First-principles data

## SrPbLa2Ni2Ru2O12 (R3), temperature: 1600
PET-OMat corrected by r²SCAN, by heating in classical dynamics results
first structural phase transition temperature (change in average-structure symmetry, MD with a DFT-corrected MLIP): 550 K